{"formula": "CrAlH6", "sg": "R-3", "xc": "HSE12s", "θ_D from elastic constants [K]": 674.9}
{"formula": "Mg2SiGeP3Bi", "sg": "P1", "xc": "PET-OMat-S (machine-learned potential)", "θ_D from elastic constants [K]": 295.2}
{"formula": "In4BNP4", "sg": "Cm", "xc": "PET-OMAD-S (machine-learned potential)", "θ_D from elastic constants [K]": 335.5}
{"formula": "Mo5RuPtAl", "sg": "Pmm2", "xc": "GGA-PBEsol", "θ_D from elastic constants [K]": 444.3}
{"formula": "MgZnSe2", "sg": "R3m", "xc": "GGA-PBEsol", "θ_D from elastic constants [K]": 251.1}
{"formula": "AgInSn2", "sg": "P4/mmm", "xc": "HSE", "θ_D from elastic constants [K]": 138.2}
{"formula": "La2PtSe", "sg": "R-3m", "xc": "HSE", "θ_D from elastic constants [K]": 178.6}
{"formula": "SrGa2P2", "sg": "P63/mmc", "xc": "r²SCAN", "θ_D from elastic constants [K]": 399.6}
{"formula": "Sc2HfRu3Si3", "sg": "Amm2", "xc": "GGA-PBEsol", "θ_D from elastic constants [K]": 481.3}
{"formula": "Ba2HfSe4", "sg": "I4/mmm", "xc": "GGA-PBEsol", "θ_D from elastic constants [K]": 219.8}
{"formula": "In3GaSb4", "sg": "R3m", "xc": "GGA-PBEsol", "θ_D from elastic constants [K]": 204.0}
{"formula": "KBrCl2", "sg": "R-3m", "xc": "GGA-PBEsol", "θ_D from elastic constants [K]": 130.9}
{"formula": "Ga2Al2P3N", "sg": "R3m", "xc": "GGA-PBEsol", "θ_D from elastic constants [K]": 479.5}
{"formula": "SrPb2Br5Cl", "sg": "Cm", "xc": "GGA-PBEsol", "θ_D from elastic constants [K]": 105.2}
{"formula": "InAl4Sb5", "sg": "Imm2", "xc": "PET-OMat-S (machine-learned potential)", "θ_D from elastic constants [K]": 251.7}
{"formula": "CaCdSn2O6", "sg": "Imm2", "xc": "GGA-PBEsol", "θ_D from elastic constants [K]": 477.9}
{"formula": "Mg2Hg2SeTe3", "sg": "P-4m2", "xc": "GGA-PBEsol", "θ_D from elastic constants [K]": 153.0}
{"formula": "Zn5STe4", "sg": "I-4", "xc": "DFT-LDA", "θ_D from elastic constants [K]": 252.1}
{"formula": "MgCd4SeS4", "sg": "I-4", "xc": "PET-OMAD-S+D3(BJ) (machine-learned potential)", "θ_D from elastic constants [K]": 209.3}
{"formula": "Ba4As2ClBr", "sg": "P2/m", "xc": "GGA-PBEsol", "θ_D from elastic constants [K]": 183.9}
{"formula": "Lu2ZnTiO6", "sg": "R-3", "xc": "HSE", "θ_D from elastic constants [K]": 417.7}
{"formula": "TiTaCo2Si2", "sg": "Amm2", "xc": "GGA-PBEsol", "θ_D from elastic constants [K]": 299.0}
{"formula": "LuRhH6", "sg": "R-3m", "xc": "SG4", "θ_D from elastic constants [K]": 434.6}
{"formula": "LaPtNiAl", "sg": "R3m", "xc": "GGA-PBEsol", "θ_D from elastic constants [K]": 244.7}